First-principles data

Formula & Case & Theory & Remark & Electron affinity [eV] \\
\hline
AsP & nanosheet, ε$_{biax}$ = +1.5% in plane & rSCAN & - & 3.90 \\
ordered In$_{0.75}$Ga$_{0.25}$Se$_{0.75}$S$_{0.25}$ & nanosheet, ε$_{biax}$ = -1.2% in plane & GGA-PBE & doubtful & 4.23 \\
indium monoselenide (InSe) & nanosheet & HSE06@PBE & - & 4.29 \\
hafnium diselenide (HfSe$_2$) & nanosheet, ε$_{biax}$ = +1% in plane & GGA-PBEsol & - & 5.57 \\